Q: What does GGA-PBEsol give for O9Pb3Sn2Zr [Amm2]?
A: The hole eff. mass (directional harmonic avg.) is 0.987 mₑ.

Q: What does GGA-PBEsol give for Al2As6Ga3In [P3m1] (remark: doubtful: the gap is so narrow that the bands may be inverted)?
A: The hole eff. mass (directional harmonic avg.) is 0.129 mₑ.

Task: estimate the GFN1-xTB (tight binding) result for rock-salt AgBr [Fm-3m] (remark: doubtful).
Answer: hole eff. mass (directional harmonic avg.) 0.694 mₑ
Measurements on it find a hole mass of 0.79 m_e (single crystal, polaron mass; one of two values from band anisotropy, cyclotron resonance).

Task: estimate the r²SCAN result for HfZr2SiO8 [C222] (remark: doubtful).
Answer: hole eff. mass (directional harmonic avg.) 3.220 mₑ